* Ge7S3SeTe3 (P1), C substituting for Ge (site 3 of 7), 1 in 14: PBEsol a-axis length 3.912 Å, cell parameter along the b axis 4.157 Å, relative change in mean atomic volume -2.540 %
* Ti5Nb (P2/m): r2SCAN a-axis length 4.076 Å, cell parameter along the b axis 4.077 Å, unit-cell parameter c 6.621 Å, ρ 5.270 g/cm³, ⟨dNN⟩ 2.868 Å, average distance d_avg from Nb to the 12 nearest atoms 2.933 Å
* CuGa2Sc (P4/mmm, No. 123): r2SCAN a-axis length 3.994 Å, unit-cell parameter c 3.982 Å
* Pb3S2Se4Sn3 (P-3m1, No. 164): r2SCAN a-axis length 4.262 Å, unit-cell parameter c 20.92 Å, ρ 6.851 g/cm³, ⟨dNN⟩ 3.000 Å, shortest nearest-neighbor distance 2.990 Å
* C3GeSi3Sn (Amm2, No. 38): r2SCAN a-axis length 3.342 Å, cell parameter along the b axis 6.879 Å, unit-cell parameter c 9.753 Å
* YPtPdIn (P-3m1): r2SCAN a-axis length 4.555 Å, unit-cell parameter c 9.006 Å
* C5Si4Ti (Imm2, No. 44), Ge(C) (next to 4 Si), 1 in 25: r2SCAN a-axis length 3.150 Å, cell parameter along the b axis 15.87 Å, unit-cell parameter c 4.485 Å, average of the 4 shortest interatomic distances from the doping site 2.224 Å, relative change in mean atomic volume 3.105 %
* In5PtZr (P4/mmm, No. 123): r2SCAN a-axis length 4.627 Å, unit-cell parameter c 7.254 Å
* TiPt4S3Se7 (P3m1), As substituting for S (site 1 of 3), 1 in 9: r2SCAN+D3(BJ) a-axis length 3.655 Å, unit-cell parameter c 26.77 Å, average of the 3 shortest interatomic distances from the doping site 2.470 Å, relative change in mean atomic volume -0.496 %
* HfNi4Pt (F-43m, No. 216): r2SCAN a-axis length 6.699 Å
* Al2CaRh2 (P4/nmm, No. 129): r2SCAN a-axis length 4.280 Å, unit-cell parameter c 9.828 Å
* Al2AsGaSb2 (I-4m2, No. 119): r2SCAN a-axis length 4.244 Å, unit-cell parameter c 17.95 Å
* La2NiAl4Ge2 (I4/mmm), Ca substituting for La, 1 in 8: r2SCAN a-axis length 4.248 Å, unit-cell parameter c 19.98 Å, average of the 9 shortest interatomic distances from the doping site 3.132 Å, relative change in mean atomic volume -0.680 %
* Ca2Cu4PtGe3 (P-4m2): r2SCAN a-axis length 4.098 Å, unit-cell parameter c 10.22 Å
* AlLiP2S6, Te(P) in a sheet, 1 in 8: PBEsol a-axis length 6.810 Å, cell parameter along the b axis 10.45 Å, vertical distance between the top and bottom atoms 3.266 Å, average of the 4 shortest interatomic distances from the doping site 2.466 Å, relative variation of the area per atom 2.473 %
* AlIrLa (P-62m, No. 189): r2SCAN a-axis length 7.111 Å, unit-cell parameter c 4.299 Å, ρ 9.476 g/cm³, ⟨dNN⟩ 2.815 Å, shortest nearest-neighbor distance 2.686 Å
* stannite Cu2CdSiTe4 (I-42m), Ga substituting for Cu, 1 in 8: r2SCAN a-axis length 6.193 Å, unit-cell parameter c 12.05 Å, average of the 4 shortest interatomic distances from the doping site 2.856 Å, relative change in mean atomic volume 3.120 %
* B6Co21Ga2 (Fm-3m, No. 225), Ir(Co) (next to 2 B), 1 in 21: PBEsol a-axis length 10.38 Å, average of the 2 shortest interatomic distances from the doping site 2.139 Å, relative change in mean atomic volume 1.676 %
* C5Hf4Nb (R-3m, No. 166), B(C) (site 3 of 3), 1 in 20: r2SCAN a-axis length 3.262 Å, unit-cell parameter c 39.96 Å, average of the 6 shortest interatomic distances from the doping site 2.319 Å, relative change in mean atomic volume 0.462 %
* Nb3As2P (Imm2): r2SCAN a-axis length 3.428 Å, cell parameter along the b axis 10.23 Å, unit-cell parameter c 11.66 Å
* Cl3CoK, (10-10)-oriented slab, about 12 Å thick (on the ordered crystal's own axes): PBEsol a-axis length 5.718 Å, cell parameter along the b axis 6.797 Å, ⟨dNN⟩ 2.548 Å, vertical distance between the top and bottom atoms 9.622 Å
* CFO3Tl3 (P63/m, No. 176), Ge(C), 1 in 4: r2SCAN a-axis length 7.648 Å, unit-cell parameter c 6.015 Å, average of the 3 shortest interatomic distances from the doping site 1.693 Å, relative change in mean atomic volume 3.624 %
* ordered CdS0.25Se0.75 (Pmn21, No. 31), Sb(Se) (site 1 of 2), 1 in 12: r2SCAN a-axis length 8.667 Å, cell parameter along the b axis 7.380 Å, unit-cell parameter c 7.077 Å, average of the 4 shortest interatomic distances from the doping site 2.790 Å, relative change in mean atomic volume 1.217 %
* trinickel carbide (P6322, No. 182): r2SCAN a-axis length 4.541 Å, unit-cell parameter c 4.279 Å, ρ 8.174 g/cm³, ⟨dNN⟩ 1.872 Å, shortest nearest-neighbor distance 1.872 Å [experimental value: Ni3C (R-3c): density 7.97 g/cm³]